First-principles data

- YSi (010)/cubic SrZrO3 (110): r2SCAN+rVV10 with HSE06 band edges (remark: this method failed a lab check: a barrier's change between two metals on one substrate) electron barrier 0.612 eV, hole barrier 4.24 eV
- AlGaAs2 (001) with an YAs overlayer: r2SCAN with HSE06 band edges (remark: this method failed a lab check: a barrier's change between two contacts on one III–V crystal; this method failed a lab check: a barrier's change between two nitrides or other such compounds on Si or Ge) electron barrier 1.39 eV, hole barrier 0.352 eV